Computed values

* HCO adsorbed on the Mo(321) surface: rev-vdW-DF2 minimum adsorbate–surface C–Mo distance 2.12 angstrom, minimum adsorbate–surface O–Mo distance 2.07 angstrom, d(C–H) in the adsorbate 1.10 angstrom, d(C–O) in the adsorbate 1.44 angstrom
* Hf(MeCp)2Me(OMe) adsorbed on bare β-Mo2N(001), 0.69 intact molecules per nm²: r2SCAN+rVV10 (remark: partly dissociated, with a bond stretched by over 18%; the surface is metastable, as it has a lower form; at best metastable, as a reacted form is lower in r2SCAN+rVV10) shortest C-Mo bond length between adsorbate and surface 2.33 angstrom, shortest O-Mo bond length between adsorbate and surface 2.13 angstrom, shortest Hf-N bond length between adsorbate and surface 2.13 angstrom, shortest H-Mo bond length between adsorbate and surface 2.02 angstrom, largest Hf-C bond length change upon adsorption 1.198 angstrom, largest Hf-O bond length change upon adsorption 0.172 angstrom
* CO adsorbed on Si-terminated tetragonal MoSi2(112) precovered with 2.4 Cl per nm², 1.65 nm² cell: rev-vdW-DF2 minimum adsorbate–surface C–Mo distance 2.01 angstrom, d(C–O) in the adsorbate 1.16 angstrom
* cyclo-[CH2CHCHCHCHCH] on Si-terminated Mo3Si(110): rev-vdW-DF2 minimum adsorbate–surface C–Mo distance 2.19 angstrom, minimum adsorbate–surface C–Si distance 1.93 angstrom, longest carbon-carbon bond length in the adsorbate 1.53 angstrom